Computed values

formula, method, remark, ΔH_rxn(298 K) [eV]
reaction Ru(EtCp)2(g) + 5/2 CH3OH(g) → Ru(s) + 7 C2H4(g) + 5/2 CO(g), ωB97M-V with measured sublimation enthalpies, this method missed its lab check, 4.97